DFT results

amorphous In-Ga-Zn-O (In:Ga:Zn = 4:1:1), O atom (of a hydroxyl; neighbours In at 2.16 Å (which has 6 O), In at 2.23 Å (5 O), In at 2.51 Å (6 O); H at 0.988 Å; 0.99 Å from the defect) at interstitial H (charge +1; as a hydroxyl; nearest metals Ga at 2.6 Å, In at 2.6 Å, In at 2.8 Å, In at 3.0 Å and In at 3.3 Å) by r²SCAN ΔSCF (remark: a learned potential made the glass; the structure isn't a minimum in HSE06; includes a lasting rearrangement of the glass; without the cell's charged background, about 0.2 eV higher per unit of positive charge) => O 1s chemical shift in binding energy, referenced to the average of all O sites in the defect-free film 1.31 eV
amorphous In-Zn oxide (In:Zn = 1:3), In atom (bonded to 5 O at 2.09 to 2.20 Å), defect-free, quenched sample 7 by r²SCAN with semicore states (remark: such values missed their lab check, which had only other elements; a learned potential made the glass) => QCC C_Q for In-115 -144 MHz
a-C:H (36% H) containing one added W atom, charge 0, mean over cells by DFT-r2SCAN (remark: the glass is a bond-switching model; an electronic state is unsure) => q_Bader(W) at the migration saddle 1.16 e, total spin moment at the transition state (TS) of the hop 3 Bohr magnetons, minimum W–neighbour separation at the saddle point of the migration path 1.91 Å, E_strain(TS) of the amorphous host, migration 4.54 eV
decomposition of surface-bound CHCHCHCHCCHCH to surface-bound CHCHCCHCHCHC and hydrogen adatom on Rh(100) by harmonic transition-state theory on r²SCAN+rVV10//rev-vdW-DF2 (remark: the same calculation in rev-vdW-DF2 missed its lab check on barriers) => log10 of the forward rate constant in s⁻¹ at 200 °C 9.3, log10 of the forward rate constant in s⁻¹ at 300 °C 10.1, log10 of the forward rate constant in s⁻¹ at 400 °C 10.7, log10 of the reverse reaction rate per site in s⁻¹ at unit coverages and 300 °C 6.1